Calculated properties

Crystal & Case & Theory & Remark & Adsorption energy (negative if bound) [eV] \\
\hline
Zn(iPr)2 adsorbed on α-cristobalite SiO2(101) with 4.9 single silanols per nm² & molecular adsorbate, areal density 0.61 nm⁻² & RPBE-D3//r2SCAN+rVV10 & the same calculation in r2SCAN+rVV10 missed its lab check & -0.65 \\